Calculated properties

Cl1 O3 Se1 Sm1 (Pnma, No. 62) was studied in PBEsol, where its maximum spin magnetic moment on a single atom equals 4.918 μ_B. An Au-on-Mg substitution (5-fold site) in B1 Mg3 N3 (P4/mmm, No. 123) (1 in 24) was studied in PBEsol, where its maximum spin magnetic moment on a single atom equals 0.135 μ_B.